Simulation summary

| compound | functional | remark | result |
|---|---|---|---|
| Fm-3m Au(100) on I4/mmm Ca4Bi2O(001) | r2SCAN+rVV10 with HSE06 band edges | this method failed a lab check: a barrier's change between two metals on one substrate | electron barrier height 0.67 eV; hole barrier height 0.25 eV |
| gold(111)/calcium tungstate (112) (scheelite type) | r2SCAN+rVV10 with HSE06 band edges | - | electron barrier height 2.12 eV |
| monolayer tungsten ditelluride stacked on monolayer WTeS | HSE06 with r2SCAN's spin-orbit shift | - | computed band gap of WTeS 1.649 eV; computed band gap of WTe2 1.139 eV |
| cubic carbon(100) grown on cubic holmium oxide (110) | r2SCAN+rVV10 | - | work of interfacial separation 1.82 J/m2; closest atomic contact across the interface 1.41 angstrom; dipole-induced potential shift at the interface 3.02 eV |